DFT results

| Compound | Symmetry | Theory | Remark | E_form [eV per atom] | observed |
|---|---|---|---|---|---|
| HgS (mercuric sulfide) | P6_3/mmc, #194 | GGA-PBE | doubtful: it includes the strain energy of another functional's geometry | 0.1 | HgS (P3121): formation enthalpy -58.2 kJ/mol (298 K, red form) |
| ThZr2O6 | P-31m, #162 | GGA-PBEsol | - | -3.5 | - |
| AlBNAs | P3m1, #156 | rev-vdW-DF2 | - | 0.0 | - |
| GaPO4 | I-4 | GGA-PBEsol | - | -2.2 | GaPO4 (trigonal, P3121): formation enthalpy -2.441 eV/atom |
| Fe2GaAs | P2_1, #4 | optB88-vdW | doubtful: it includes the strain energy of another functional's geometry | 0.1 | - |
| La2YCu3O6 | C2/m, #12 | DFT-LDA | doubtful: it includes the strain energy of another functional's geometry | -2.6 | - |
| Nb4VC2N3 | P-6m2, #187 | MACE-MPA-0 (machine-learned potential) | - | -0.7 | - |
| AlGa2N3 | P3m1 | DFT-LDA | - | -1.1 | - |